Simulation summary

Within DFT (PBEsol), MgIn2Te4 (P-42m) is found to have an enthalpy of formation of -0.43 eV atom⁻¹.

GaAl4Sb2N3 (C2) was studied in DFT (r2SCAN), where its enthalpy of formation equals -0.54 eV atom⁻¹.

Ti3O (R-3c) was studied in vdW-DF2, where its enthalpy of formation equals -1.47 eV atom⁻¹.

CaAl2La (Fm-3m) was studied in hybrid DFT (HSE06) (remark: doubtful: it includes the strain energy of another functional's geometry), where its enthalpy of formation equals -0.32 eV atom⁻¹.